rhombohedral Y<sub>2</sub>O<sub>3</sub> (No. 167) | DFT (PBEsol) | electron band mass: 0.49 m₀